Computed values

formula; symmetry; theory; atomic volume [Å³/atom]
Pt₂Ru₃O₇; Cmc2₁; r2SCAN; 11.4
Mg₇Al₂₂O₄₀; Cm; r2SCAN; 9.4
MgB₁₂H₁₀; Imma; r2SCAN; 12.6
TiTa₂Si₂N₆; R-3m; r2SCAN; 10.5
SrAgNbO₄; Cmme; r2SCAN; 15.0
MgBeO₂; Pmn2₁; r2SCAN; 8.1
Sm3Ir3O11; Pn-3; r2SCAN; 12.0
BiGaO₂(CO₃); P-1; r2SCAN+rVV10; 11.7